Calculated properties

## otherwise H-covered Si(001)-2×1, reaction SbH3(g) → SbH2* + H* (dissociative adsorption) at neighbouring atoms of two dimers in one row (bare Si and bare Si), 2.36 nm² cell
r²SCAN+rVV10 results
Sb–Si distance for the bond formed in the reaction, in the product: 2.59 Å
H–Si distance for the bond formed in the reaction, in the product: 1.49 Å